Calculated properties

Calculations on yttrium germanide (YGe₃) [Cmcm, orthorhombic] with r²SCAN+rVV10 yield a D_calc of 6.23 g/cm3, a ΔE vs. competing phases of 31 meV atom⁻¹, a cohesive energy per atom of 4.64 eV atom⁻¹ and a DOS at the Fermi level of 0.29 per eV per atom. With r²SCAN, we obtain for ordered Hf₀.₅Zr₀.₅O₂ [P-1, triclinic] a D_calc of 7.92 g/cm3, a ΔE vs. competing phases of 0 meV atom⁻¹ and a cohesive energy per atom of 7.67 eV atom⁻¹. Calculations on ordered CuIn₀.₅Ga₀.₅TeSe [C2, monoclinic] with r²SCAN+rVV10 yield a D_calc of 5.89 g/cm3, a ΔE vs. competing phases of 34 meV atom⁻¹ and a cohesive energy per atom of 3.46 eV atom⁻¹. With r²SCAN+U, we obtain for magnesium vanadium oxide (MgV₃O₇) [Pnma, orthorhombic] a D_calc of 3.65 g/cm3 and a ΔE vs. competing phases of 30 meV atom⁻¹. Calculations on Cs3In2I7 [I4/mmm] with r²SCANh yield a D_calc of 4.37 g/cm3 and a ΔE vs. competing phases of 50 meV atom⁻¹. Calculations on Sr3Al2O6 [P21/c] with r²SCAN+rVV10 yield a D_calc of 3.79 g/cm3, a ΔE vs. competing phases of 169 meV atom⁻¹ and a cohesive energy per atom of 5.86 eV atom⁻¹. With r²SCAN, we obtain for yttrium nickel carbide (Y₄Ni₂C₅) [Pmm2, orthorhombic] a D_calc of 5.67 g/cm3, a ΔE vs. competing phases of -1 meV atom⁻¹, a cohesive energy per atom of 6.28 eV atom⁻¹ and a DOS at the Fermi level of 0.24 per eV per atom. With r²SCAN, we obtain for strontium osmium oxide (Sr₄Os₆O₁₉) [I23, cubic] a D_calc of 7.65 g/cm3, a ΔE vs. competing phases of -13 meV atom⁻¹ and a cohesive energy per atom of 5.60 eV atom⁻¹. Calculations on technetium beryllium tin arsenide (TcBe₁₆Sn₁₅As₃₂) [P-4, tetragonal] with r²SCAN yield a D_calc of 5.20 g/cm3, a ΔE vs. competing phases of 32 meV atom⁻¹ and a cohesive energy per atom of 3.47 eV atom⁻¹. Calculations on Ga2TeSe2 [I41md] with r²SCAN+rVV10 yield a D_calc of 4.98 g/cm3, a ΔE vs. competing phases of -10 meV atom⁻¹ and a cohesive energy per atom of 3.38 eV atom⁻¹. With r²SCAN+rVV10, we obtain for potassium tin telluride (K₂SnTe₂) [Cmc2₁, orthorhombic] a D_calc of 3.95 g/cm3, a ΔE vs. competing phases of 48 meV atom⁻¹ and a cohesive energy per atom of 2.92 eV atom⁻¹. With r²SCAN, we obtain for indium gallium nitride (InGa₂N₃) [P6₃mc, hexagonal] (no spin) a D_calc of 6.44 g/cm3 and a cohesive energy per atom of 4.13 eV atom⁻¹. Calculations on sodium indium tin selenide (NaInSnSe₄) [I-4, tetragonal] with r²SCAN+rVV10 yield a D_calc of 4.41 g/cm3, a ΔE vs. competing phases of 49 meV atom⁻¹ and a cohesive energy per atom of 3.28 eV atom⁻¹. Calculations on intermetallic ErFeIr [Imma, orthorhombic] with r²SCAN yield a D_calc of 13.62 g/cm3, a ΔE vs. competing phases of 9 meV atom⁻¹ and a DOS at the Fermi level of 0.52 per eV per atom. With r²SCAN+U+rVV10, we obtain for CuVO(SeO3)2 [P21/c] a D_calc of 4.45 g/cm3 and a ΔE vs. competing phases of 3 meV atom⁻¹. Calculations on GaN₅O₁₄ [C2, monoclinic] with r²SCAN+rVV10 yield a D_calc of 2.49 g/cm3, a ΔE vs. competing phases of -10 meV atom⁻¹ and a cohesive energy per atom of 3.81 eV atom⁻¹. Calculations on barium gold scandium oxide (Ba₂AuScO₄) [P4/mmm, tetragonal] with r²SCAN yield a D_calc of 6.79 g/cm3, a ΔE vs. competing phases of -41 meV atom⁻¹ and a cohesive energy per atom of 5.61 eV atom⁻¹. Calculations on Y2Pt3Cu [P63/mmc] with r²SCAN yield a D_calc of 12.66 g/cm3, a ΔE vs. competing phases of 24 meV atom⁻¹, a cohesive energy per atom of 5.90 eV atom⁻¹ and a DOS at the Fermi level of 0.39 per eV per atom. With r²SCAN, we obtain for Mg₃CaGeN₄ [Cm, monoclinic] a D_calc of 3.49 g/cm3, a ΔE vs. competing phases of 47 meV atom⁻¹ and a cohesive energy per atom of 4.22 eV atom⁻¹. With r²SCAN+rVV10, we obtain for CsSbSe2 [P21/c] a D_calc of 4.85 g/cm3, a ΔE vs. competing phases of -19 meV atom⁻¹ and a cohesive energy per atom of 3.08 eV atom⁻¹. In experiments on it, the density is 4.92 g/cm³ (direct density measurement). Calculations on radium lanthanum aluminum oxide (RaLaAlO₄) [P2₁2₁2₁, orthorhombic] with r²SCAN yield a D_calc of 7.03 g/cm3, a ΔE vs. competing phases of -13 meV atom⁻¹ and a cohesive energy per atom of 6.25 eV atom⁻¹. With r²SCAN, we obtain for half-Heusler titanium nickel stannide a D_calc of 7.26 g/cm3, a ΔE vs. competing phases of -145 meV atom⁻¹ and a cohesive energy per atom of 4.75 eV atom⁻¹. In the lab, it shows a density of 7.14 g/cm³ (AgAsMg type, powder, X-ray density). With r²SCAN, we obtain for Ti₄₈PS₂₄ [P2/m, monoclinic] (no spin) a D_calc of 4.79 g/cm3, a cohesive energy per atom of 5.28 eV atom⁻¹ and a DOS at the Fermi level of 0.599 per eV per atom. Calculations on radium platinum silicide (RaPt₅Si₁₂) [C2/m, monoclinic] with r²SCAN yield a D_calc of 8.28 g/cm3, a ΔE vs. competing phases of 15 meV atom⁻¹, a cohesive energy per atom of 5.25 eV atom⁻¹ and a DOS at the Fermi level of 0.17 per eV per atom.